* HfZrSn2O6 (R3): r2SCAN+rVV10 theoretical min. direct gap 3.33 eV
* BaZnSnSe4 (P31): r2SCAN theoretical min. direct gap 2.02 eV
* CuVO2 (R-3m): HSE06 theoretical min. direct gap 1.95 eV
* Cr3BO6 (Pnma): r2SCAN+U theoretical min. direct gap 2.71 eV
* Li5CaF7 (Cmcm): HSE06 theoretical min. direct gap 10.29 eV
* Heusler Fe2TiGe: HSE06 theoretical min. direct gap 1.79 eV
* Ag5Fe3F14 (R-3m): HSE06 theoretical min. direct gap 2.25 eV
* GeSb2S7 (P63cm): r2SCAN+rVV10 theoretical min. direct gap 0.96 eV
* KTaMoO6 (P4bm): HSE06 theoretical min. direct gap 1.74 eV
* La2GdScRuI5 (P1): HSE06 theoretical min. direct gap 0.47 eV
* PdHf2O6 (P-31c): r2SCAN theoretical min. direct gap 1.74 eV
* LiGe2P3 (Cmc21): HSE06 theoretical min. direct gap 2.13 eV, ρ 3.32 g cm⁻³, energy relative to competing phases 36 meV atom⁻¹
* Ra2SiO4 (Pnma): HSE06 theoretical min. direct gap 5.82 eV
* Cs4(CN)Br3 (R3m): HSE06 theoretical min. direct gap 5.78 eV
* Zr3N4 (Cmcm), no spin: r2SCAN theoretical min. direct gap 0.46 eV [measured: Zr3N4 (cubic Th3P4 type, I-43d): band gap 1.6 eV (direct; spectroscopy combined with theory, soft X-ray spectroscopy)]
* Cs5Pt4In (I-4): HSE06 theoretical min. direct gap 1.05 eV, theoretical fundamental gap including spin–orbit effects 0.73 eV